First-principles data

Cu7Al3 in C2/m, monoclinic, (100) surface plane, 12.8 Å film by TASK → electron work function 4.03 eV
Ba2VSe3S in P21 by r²SCAN → ρ_calc 4.662 g/cm3, mean nearest-neighbor separation 2.563 Å, length of lattice vector a 7.086 Å, length of lattice vector b 6.861 Å, lattice parameter c 9.207 Å, conventional unit cell angle β 108.9 °